- Li₃NbS₃Se (R3m): PET-OMat-S (machine-learned potential) second-order elastic constant C44 10.67 GPa, Poisson's ratio (Hill) 0.253, longitudinal acoustic velocity (polycrystalline average) 3.054 km s⁻¹, aggregate shear-wave velocity VS 1.757 km s⁻¹, θD from elastic constants 189.0 K
- Co₃Fe (P6₃/mmc): EAM (force field) second-order elastic constant C44 55.25 GPa, Poisson's ratio (Hill) 0.361, longitudinal acoustic velocity (polycrystalline average) 5.298 km s⁻¹, aggregate shear-wave velocity VS 2.473 km s⁻¹, θD from elastic constants 370.3 K
- In₄AlSb₄As (R3m): MACE-MPA-0 (machine-learned potential) second-order elastic constant C44 16.15 GPa, Poisson's ratio (Hill) 0.312, Vickers hardness (empirical model) 2.830 GPa, longitudinal acoustic velocity (polycrystalline average) 3.637 km s⁻¹, aggregate shear-wave velocity VS 1.899 km s⁻¹, θD from elastic constants 196.2 K
- Cu₂ZnI₄ (Fmm2): MACE-MPA-0+D3(BJ) (machine-learned potential) second-order elastic constant C44 16.93 GPa, maximum zone-centre phonon frequency ω_max of the modelled cell 171.4 cm^-1, Poisson's ratio (Hill) 0.295, longitudinal acoustic velocity (polycrystalline average) 2.722 km s⁻¹, aggregate shear-wave velocity VS 1.466 km s⁻¹, θD from elastic constants 156.6 K
- MgTi₃Cu₄ (R3̄m): SevenNet-0 (machine-learned potential) second-order elastic constant C44 19.31 GPa, Poisson's ratio (Hill) 0.393, longitudinal acoustic velocity (polycrystalline average) 4.703 km s⁻¹, aggregate shear-wave velocity VS 1.977 km s⁻¹, θD from elastic constants 270.9 K
- MgZrHg (P4/nmm): PBEsol second-order elastic constant C44 61.68 GPa
- Cs3SF (Pm-3m): PBEsol second-order elastic constant C44 6.07 GPa, median optical excitation energy 5.591 eV, Poisson's ratio (Hill) 0.298, longitudinal acoustic velocity (polycrystalline average) 2.804 km s⁻¹, aggregate shear-wave velocity VS 1.505 km s⁻¹, θD from elastic constants 153.3 K
- NbGaO₂ (R3̄m): MACE-MPA-0 (machine-learned potential) second-order elastic constant C44 35.31 GPa, Poisson's ratio (Hill) 0.247, longitudinal acoustic velocity (polycrystalline average) 4.645 km s⁻¹, aggregate shear-wave velocity VS 2.694 km s⁻¹, θD from elastic constants 371.3 K
- Al₄Fe₂IrRh (P4/mmm): PET-OMat-S (machine-learned potential) second-order elastic constant C44 112.4 GPa, Poisson's ratio (Hill) 0.273, longitudinal acoustic velocity (polycrystalline average) 6.279 km s⁻¹, aggregate shear-wave velocity VS 3.512 km s⁻¹, θD from elastic constants 498.4 K
- Hf₂BiAs (R3̄m): PET-MAD-S 1.6 (machine-learned potential) second-order elastic constant C44 57.21 GPa, Poisson's ratio (Hill) 0.313, longitudinal acoustic velocity (polycrystalline average) 3.623 km s⁻¹, aggregate shear-wave velocity VS 1.891 km s⁻¹, θD from elastic constants 223.1 K
- TiFeNi2 (I4/mmm): PET-OMat-S (machine-learned potential) second-order elastic constant C44 102.4 GPa, Poisson's ratio (Hill) 0.306, longitudinal acoustic velocity (polycrystalline average) 5.753 km s⁻¹, aggregate shear-wave velocity VS 3.044 km s⁻¹, θD from elastic constants 441.8 K
- Ga₆C₃N₂ (R3̄m): MACE-MPA-0 (machine-learned potential) second-order elastic constant C44 58.53 GPa, Poisson's ratio (Hill) 0.288, longitudinal acoustic velocity (polycrystalline average) 6.177 km s⁻¹, aggregate shear-wave velocity VS 3.370 km s⁻¹, θD from elastic constants 488.0 K
- SrScNi2Ga2 (P-3m1): SevenNet-l3i5 (machine-learned potential) second-order elastic constant C44 15.02 GPa, Poisson's ratio (Hill) 0.369, longitudinal acoustic velocity (polycrystalline average) 4.041 km s⁻¹, aggregate shear-wave velocity VS 1.840 km s⁻¹, θD from elastic constants 229.7 K
- Ni2CuAl (P4/mmm): EAM (force field) (remark: doubtful: it relaxed to a cell whose proportions differ from the given one's by over 8%) second-order elastic constant C44 48.59 GPa, Poisson's ratio (Hill) 0.289, longitudinal acoustic velocity (polycrystalline average) 3.932 km s⁻¹, aggregate shear-wave velocity VS 2.143 km s⁻¹, θD from elastic constants 306.9 K
- CsTlHg₂Sb₂ (P3̄m1): MACE-MPA-0+D3(BJ) (machine-learned potential) second-order elastic constant C44 15.00 GPa, Poisson's ratio (Hill) 0.302, longitudinal acoustic velocity (polycrystalline average) 2.062 km s⁻¹, aggregate shear-wave velocity VS 1.099 km s⁻¹, θD from elastic constants 113.1 K
- CaLaNi2Pb2 (P-3m1): MACE-MPA-0 (machine-learned potential) second-order elastic constant C44 33.82 GPa, Poisson's ratio (Hill) 0.321, longitudinal acoustic velocity (polycrystalline average) 3.376 km s⁻¹, aggregate shear-wave velocity VS 1.734 km s⁻¹, θD from elastic constants 202.1 K